Computed values

With GGA-PBE, we obtain for a N-for-O substitution (site 2 of 4) in BaSrRu2O6 in Amm2 (substitution level 1/18) a DOS within ~0.4 eV of EF of 0.524 states/eV per atom, a spin polarisation near the Fermi level of -2.05 % and a highest spin magnetic moment among all atomic sites of 0.330 μ_B.

With GGA-PBEsol, we obtain for a neutral C interstitial in BaPtSi3 in I4mm (25-atom cell) a DOS within ~0.4 eV of EF of 0.328 states/eV per atom.

Calculations on TaNbCr4 in F-43m with GGA-PBEsol yield a DOS within ~0.4 eV of EF of 0.970 states/eV per atom.

With WC, we obtain for HfZrN2 in C2/m a DOS within ~0.4 eV of EF of 0.314 states/eV per atom.

Calculations on a S-for-N substitution (next to 3 Hf, 1 Ti and 2 Zr) in Hf2ZrTiN4 in P-1 (substitution level 1/16) with AM05 yield a DOS within ~0.4 eV of EF of 0.369 states/eV per atom.

Calculations on CuO in P42/mmc with LDA yield a DOS within ~0.4 eV of EF of 0.563 states/eV per atom.

Calculations on B2 YIn with TPSS yield a DOS within ~0.4 eV of EF of 0.613 states/eV per atom.

With GGA-PBE, we obtain for CoSe in P63/mmc a DOS within ~0.4 eV of EF of 0.910 states/eV per atom.

With r²SCAN, we obtain for a F-for-O substitution (next to 4 Be) in Be3CuO4 in Amm2 (substitution level 1/16) (remark: doubtful) a DOS within ~0.4 eV of EF of 0.140 states/eV per atom and a spin polarisation near the Fermi level of -86.56 %.

Calculations on B1 TaC with SCAN yield a DOS within ~0.4 eV of EF of 0.293 states/eV per atom.

Calculations on Si3CGe2 in Cm with GGA-PBE yield a DOS within ~0.4 eV of EF of 0.089 states/eV per atom.

With WC, we obtain for Pt3PdSi4 in Pm a DOS within ~0.4 eV of EF of 0.244 states/eV per atom.

Calculations on the neutral W vacancy in WAl5 in P6322 (supercell size: 48 atoms) with GGA-PBEsol yield a DOS within ~0.4 eV of EF of 0.235 states/eV per atom.

Calculations on a neutral H interstitial in TaNb2Al9 in Immm (supercell size: 36 atoms) with GGA-PBEsol (remark: doubtful: the average over energy may be far from the value at the Fermi level itself, and can even change the other way) yield a DOS within ~0.4 eV of EF of 0.185 states/eV per atom.

With GGA-PBEsol, we obtain for VTaNbC3 in P-1 a DOS within ~0.4 eV of EF of 0.423 states/eV per atom.

With GGA-PBE, we obtain for permingeatite (Cu3SbSe4) (remark: doubtful: the average over energy may be far from the value at the Fermi level itself, and can even change the other way) a DOS within ~0.4 eV of EF of 0.434 states/eV per atom.

With MS2, we obtain for Sn substituting for Al in MoAlSi in P3212 (1 in 9) a DOS within ~0.4 eV of EF of 0.450 states/eV per atom.

Calculations on Lu substituting for Th in ThBiSe in P4/nmm (1 in 8) with r²SCAN (remark: doubtful) yield a DOS within ~0.4 eV of EF of 0.484 states/eV per atom.

Calculations on a Ga-for-Al substitution (site 1 of 2) in Li9Al4 in P-1 (substitution level 1/8) with PBE+D3 yield a DOS within ~0.4 eV of EF of 0.253 states/eV per atom.

Calculations on RuO2 in Pa-3 with GGA-PBE yield a DOS within ~0.4 eV of EF of 0.490 states/eV per atom.

With GGA-PBE, we obtain for Zn substituting for Si (next to 2 Si, 4 Ti and 3 Zr) in ZrTiSi2 in P21/m (under +1% of biaxial strain in the (100) plane (on the ordered crystal's own axes), 25% Zn) a DOS within ~0.4 eV of EF of 0.599 states/eV per atom.

Calculations on MoTe2 in P21/m with r2SCAN+rVV10 yield a DOS within ~0.4 eV of EF of 0.295 states/eV per atom.

With GGA-PBEsol, we obtain for a Zr-for-Ta substitution in TaNbW2 in P2/m (25% Zr-doped) a DOS within ~0.4 eV of EF of 0.769 states/eV per atom.

With r²SCAN, we obtain for CaMgHf2P4 in P4/mmm (remark: doubtful) a DOS within ~0.4 eV of EF of 0.199 states/eV per atom.

With GGA-PBE, we obtain for the (11-20) surface of NiAs-type CrSb in P63/mmc (6.0 Å film) a DOS within ~0.4 eV of EF of 0.662 states/eV per atom, a spin polarisation near the Fermi level of 26.21 % and a highest spin magnetic moment among all atomic sites of 3.299 μ_B.

With GGA-PBE, we obtain for the neutral Cu vacancy in Zr2OsCu in P4/mmm (supercell size: 32 atoms) a DOS within ~0.4 eV of EF of 0.767 states/eV per atom.

With PW91, we obtain for ZrS in Pmmn ((100) biaxial strain, ε∥ = +1%) a DOS within ~0.4 eV of EF of 0.614 states/eV per atom.

With r2SCAN+SOC, we obtain for Th2AsPTe2 in P-4m2 a DOS within ~0.4 eV of EF of 0.239 states/eV per atom and an alloy formation enthalpy from the P4/nmm parent compounds ThAsTe and ThPTe of 5.098 meV per atom.

With LDA, we obtain for a Bi-for-Ta substitution in 1T-TaS2 in P-3m1 (25% Bi-doped) a DOS within ~0.4 eV of EF of 0.352 states/eV per atom.

With MS2, we obtain for a neutral H interstitial in AlB2-type HfB2 in P6/mmm (supercell size: 24 atoms) a DOS within ~0.4 eV of EF of 0.125 states/eV per atom.

With r²SCAN, we obtain for the neutral Ti vacancy in Ba3TaTi2O9 in Cmmm (supercell size: 30 atoms) a DOS within ~0.4 eV of EF of 0.358 states/eV per atom.

Calculations on Ir4Ni4Ge3Si5 in Pm with GGA-PBE yield a DOS within ~0.4 eV of EF of 0.335 states/eV per atom.